1. pre-reaction complex of the gas-phase oxidative addition RhCl(PF3) + HBr → RhHBrCl(PF3), triplet state: ωB97X-D3(BJ) entropy relative to the separated reactants at 298 K and 1 bar -119.7 J/(mol K), Hirshfeld partial charge summed over the first reactant's atoms -0.10 e, net spin population (α − β) on the first reactant moiety 1.91
2. an intermediate of the gas-phase ligand exchange NiCl2 + In(CH3)3 → Ni(CH3)Cl + In(CH3)2Cl, triplet, with both the old and the new bonds: ωB97X-D3(BJ) entropy relative to the separated reactants at 298 K and 1 bar -158.6 J/(mol K), Hirshfeld partial charge summed over the first reactant's atoms -0.18 e, net spin population (α − β) on the first reactant moiety 1.86